First-principles data

## Nb5Cr [Cmmm, orthorhombic]
MACE-MPA-0 (machine-learned potential) results
bulk modulus: 186 GPa

## Sc3CuPt [P2/m, monoclinic], superlattice, 1/1 stacking
OFR2 results
calculated VBM–CBM gap: 0.00 eV